DFT results

triclinic Li3VO4·8H2O (P1) by r²SCAN+rVV10 => formation energy relative to the convex hull 0.0 meV atom⁻¹, cohesive energy per atom 3.99 eV per atom, volumetric mass density 1.70 g cm⁻³
triclinic VPS4 (P-1) by r²SCAN+rVV10 => formation energy relative to the convex hull 19 meV atom⁻¹, cohesive energy per atom 4.12 eV per atom, volumetric mass density 2.88 g cm⁻³